First-principles data

With HSE06-D3(BJ)//r²SCAN+rVV10, we obtain for the reaction O-H* + MoCl5 → O-MoCl4* + HCl at a full inhibitor layer of tris(dimethylamino)(methyl)silane (bound by SiMe(NMe2)3 + H* → SiC5H15N2* + C2H7N; 1.4 per nm²), less one molecule per cell, on amorphous SiO2 surface bearing 4.1 OH groups per nm² (1.45 nm² surface unit cell) (remark: not checked against measurements; one patch of a glass that a learned potential made; the slab has a lower form) a saddle-point energy relative to the isolated reactants of -0.56 eV, a transition-state energy relative to the adsorbed state of 0.77 eV, a change in transition-state energy due to the inhibitor (inhibited − uninhibited, most favorable site on each) of -0.05 eV, an adsorbed-product state energy with respect to the isolated reactants of -0.77 eV and a reaction energy between isolated reactants and isolated products of -0.42 eV. With optB88-vdW//r²SCAN+rVV10, we obtain for the reaction RuO4 → RuO3* + O* at a full inhibitor layer of pyrrole (bound by pyrrole → C4H4N* + ½ H2; 3.9 per nm²), less one molecule per cell, on bare (100) face of TiN (1.78 nm² surface unit cell) (remark: not checked against measurements; an unconfirmed saddle; the inhibitors move aside, over an unknown barrier) a saddle-point energy relative to the isolated reactants of -4.85 eV and a change in transition-state energy due to the inhibitor (inhibited − uninhibited, most favorable site on each) of 1.22 eV. Calculations on the reaction O-H* + Ru(tmm)(CO)3 → O-Ru(CO)3(tmm·H)* (Ru(tmm)(CO)3 = tricarbonyl(trimethylenemethane)ruthenium) at a full inhibitor layer of bis(dimethylamino)dimethylsilane (bound by SiMe2(NMe2)2 + H* → SiC4H12N* + C2H7N; 2.0 per nm²) on β-Si3N4(0001) with 6.0 OH and 6.0 NH per nm² (1.50 nm² cell) with optB88-vdW//r²SCAN+rVV10 (remark: not checked against measurements; a structure isn't fully relaxed; from a constrained structure, not a true saddle; the slab has a lower form) yield a saddle-point energy relative to the isolated reactants of 3.54 eV, a transition-state energy relative to the adsorbed state of 4.11 eV and a change in transition-state energy due to the inhibitor (inhibited − uninhibited, most favorable site on each) of 2.86 eV. With r²SCAN+rVV10, we obtain for the reaction Ru(tmm)(CO)3 → Ru(CO)3* + tmm* (Ru(tmm)(CO)3 = tricarbonyl(trimethylenemethane)ruthenium) on bare W(110) surface (1.13 nm² surface unit cell) (remark: this method missed its lab check on barriers; a higher saddle may lie on the way) a saddle-point energy relative to the isolated reactants of -5.03 eV. Calculations on the reaction Hf(NMe2)4 → C8H23HfN4* + H* (by C-H scission; Hf(NMe2)4 = tetrakis(dimethylamido)hafnium) at a full inhibitor layer of benzotriazole (bound by benzotriazole → C6H4N3* + ½ H2; 4.7 per nm²), less one molecule per cell, on bare Cu(111) (1.48 nm² cell) with optB88-vdW//r²SCAN+rVV10 (remark: not checked against measurements; the inhibitors move aside, over an unknown barrier) yield a saddle-point energy relative to the isolated reactants of 0.63 eV, a transition-state energy relative to the adsorbed state of 1.52 eV and an adsorbed-product state energy with respect to the isolated reactants of -0.53 eV. With r²SCAN+rVV10, we obtain for the reaction CoCp(CO)2 → C7H4CoO2* + H* (by C-H scission; CoCp(CO)2 = dicarbonyl(cyclopentadienyl)cobalt) at a full inhibitor layer of butanethiol (bound by BuSH → C4H9S* + ½ H2; 5.7 per nm²), less one molecule per cell, on bare Ru(0001) surface (1.57 nm² surface unit cell) (remark: not checked against measurements) a saddle-point energy relative to the isolated reactants of 0.08 eV, a transition-state energy relative to the adsorbed state of 0.72 eV, a change in transition-state energy due to the inhibitor (inhibited − uninhibited, most favorable site on each) of 3.30 eV and an adsorbed-product state energy with respect to the isolated reactants of -0.42 eV. With PBE0-D3(BJ) on r²SCAN+rVV10 geometries, we obtain for the reaction Hf-O + H2 → Hf-H + H-O of one molecule with one Hf-O bond in a-HfO2 (averaged over 3 representative bonds) (remark: barely checked against measurements; a learned potential made the glass; probably about 0.2 eV too low, to judge by coupled cluster on molecules; the search is unsure in glasses with a metal; at some sites the attacked bond doesn't fully break; at some sites a higher saddle may lie on the way) a transition-state energy relative to the gas-phase molecule and pristine glass of 2.11 eV. Calculations on the reaction [C6H5N]H* + AlEt3 → [C6H5N]AlEt2* + C2H6 (AlEt3 = triethylaluminium) at a full inhibitor layer of aniline (bound by aniline → C6H6N* + ½ H2; 2.6 per nm²) on bare Mo(110) surface (1.54 nm² surface unit cell) with rev-vdW-DF2//r²SCAN+rVV10 (remark: not checked against measurements) yield a saddle-point energy relative to the isolated reactants of 0.21 eV, a transition-state energy relative to the adsorbed state of 1.12 eV, an adsorbed-product state energy with respect to the isolated reactants of -1.32 eV and a reaction energy between isolated reactants and isolated products of -1.07 eV. With optB88-vdW//r²SCAN+rVV10, we obtain for the reaction O-H* + MoCl5 → O-MoCl4* + HCl at a full inhibitor layer of ethanol (bound by EtOH + OH* → C2H5O* + H2O; 4.1 per nm²), less one molecule per cell, on amorphous TiO2 surface bearing 4.1 OH groups per nm² (1.46 nm² surface unit cell) (remark: not checked against measurements; from a constrained structure, not a true saddle; one patch of a glass that a learned potential made; the products lie above the transition state) a saddle-point energy relative to the isolated reactants of -0.52 eV and a change in transition-state energy due to the inhibitor (inhibited − uninhibited, most favorable site on each) of 0.38 eV. With r²SCAN+rVV10, we obtain for the reaction O-H* + BCl3 → O-BCl2* + HCl on amorphous Al2O3 surface bearing 7.2 OH groups per nm² (1.11 nm² surface unit cell) (remark: this method missed its lab check on barriers; a lower path may exist; one patch of a glass that a learned potential made; other bonds change too; the saddle may be that of another motion; the slab has a lower form) a saddle-point energy relative to the isolated reactants of -1.22 eV. With r²SCAN+rVV10, we obtain for the reaction Si-C + HF → Si-F + H-C of one molecule with one Si-C bond in hydrogenated amorphous silicon carbonitride (SiCN:H) with 39% H (modelled as Si36N22C28H54) (at one 1.92 Å bond picked for a low transition state, with the attacked Si bonded to 2 N and 2 C, and the leaving C to 1 H and 3 Si at angles of 93°, 102° and 146° to the bond) (remark: barely checked against measurements; the glass is a bond-switching model; probably about 0.2 eV too low, to judge by coupled cluster on molecules) a transition-state energy relative to the gas-phase molecule and pristine glass of 0.18 eV and an activation energy relative to the molecule's lowest-energy state next to the bond of 0.56 eV. Calculations on the reaction Si-Si + H2 → Si-H + H-Si of one molecule with one Si-Si bond in hydrogenated a-SiC containing 42 atom % H (Si40C44H60 supercell) (at one 2.29 Å bond picked for a low transition state, with the attacked Si bonded to 2 C and 2 Si, and the leaving Si to 1 H, 2 C and 1 Si at angles of 94°, 107° and 116° to the bond) with PBE0-D3(BJ) on r²SCAN+rVV10 geometries (remark: barely checked against measurements; the glass is a bond-switching model; other bonds change too; probably about 0.2 eV too low, to judge by coupled cluster on molecules) yield a transition-state energy relative to the gas-phase molecule and pristine glass of 1.56 eV and an activation energy relative to the molecule's lowest-energy state next to the bond of 1.51 eV. With r²SCAN+rVV10, we obtain for the reaction [C2H5O]* + MoCl5 → Cl* + [C2H5O]MoCl4 at a full inhibitor layer of ethanol (bound by EtOH + OH* → C2H5O* + H2O; 4.7 per nm²) on amorphous Ta2O5 surface bearing 4.7 OH groups per nm² (1.27 nm² surface unit cell) (remark: not checked against measurements; a higher saddle may lie on the way; from a constrained structure, not a true saddle; one patch of a glass that a learned potential made; the products lie above the transition state; the slab has a lower form; the top may be a constrained point on the way into the layer) a saddle-point energy relative to the isolated reactants of -0.42 eV. With rev-vdW-DF2//r²SCAN+rVV10, we obtain for the reaction O-H* + Hf(NEtMe)4 → O-Hf(NEtMe)3* + HNEtMe (Hf(NEtMe)4 = tetrakis(ethylmethylamido)hafnium) on hydroxylated (-111) surface of monoclinic ZrO2, with 4.5 bridging OH groups per nm² (1.33 nm² surface unit cell) (remark: r2SCAN+rVV10 missed its lab check on barriers) a saddle-point energy relative to the isolated reactants of -1.47 eV. Calculations on the reaction Si-O + H2 → Si-H + H-O of one molecule with one Si-O bond in phosphosilicate glass with one P to eight Si (modelled as Si32P4O74) (at one 1.63 Å bond picked for a low transition state, with the attacked Si bonded to 4 O, and the leaving O to 2 Si at an angle of 132° to the bond) with PBE0-D3(BJ) on r²SCAN+rVV10 geometries (remark: barely checked against measurements; the glass is a bond-switching model; probably about 0.2 eV too low, to judge by coupled cluster on molecules) yield a transition-state energy relative to the gas-phase molecule and pristine glass of 2.09 eV and an activation energy relative to the molecule's lowest-energy state next to the bond of 2.24 eV.